Simulation summary

short-circuited Mo(110)/Pca2_1-HfO2(001)/Mo(110) heterostructure, 8 cation planes thick, bcc Mo strained to fit the film, abrupt single-domain model, polarization counted from cubic fluorite, with 1/2 O removed and 1/2 N added for each outermost cation at its top interface, polarized away from the top interface / PBEsol with a finer k-mesh on r2SCAN+rVV10 geometries (remark: the same calculation in HSE06 missed its lab check) / n-type Schottky barrier with polarisation pointing away from the interface: 1.81 eV / electron injection barrier at the electrode to which the polarization points: 2.09 eV / Schottky barrier for holes ΦBp (P away from the contact): 2.58 eV / depth of the valence-band maximum below the electrode Fermi level (P toward the interface): 2.30 eV
gas-phase reaction HfCpCl3 → HfCpCl2 + Cl / a collision-limit estimate on r2SCAN-D4//PBE0-D3(BJ) (remark: not checked against measurements) / log₁₀ of the upper-bound high-pressure-limit rate coefficient in s⁻¹ at 200 °C: -37.0 / log₁₀ of the upper-bound high-pressure-limit rate coefficient in s⁻¹ at 300 °C: -27.6 / log₁₀ of the upper-bound high-pressure-limit rate coefficient in s⁻¹ at 400 °C: -21.1